DFT results

PBE0-D3(BJ)//ωB97X-D3(BJ) gives gaseous PH2Me (name: methylphosphine) a vertical ionisation energy (VIE) of 9.53 eV.